| Crystal | Space group | Method | Theoretical smallest direct gap [eV] |
|---|---|---|---|
| ReAlGe | P4/nmm | r²SCAN | 0.70 |
| Ga2Cs2GeAs4 | C2/c | r²SCAN | 1.04 |
| Tl2Lu3AsSe4 | R-3m | HSE06 | 2.30 |
| CsThBrCl4 | Pnma | r²SCAN | 4.34 |